Calculated properties

ωB97M-V//ωB97X-D3(BJ) gives gaseous PdCl⁻ (anion of: palladium monochloride) a spin degeneracy of the electronic ground state of 1. ωB97M-V//ωB97X-D3(BJ) gives gaseous HfEt(NMe2)⁻ (anion of: (dimethylamido)(ethyl)hafnium) (remark: more diffuse functions might bind the anion more) a spin degeneracy of the electronic ground state of 2.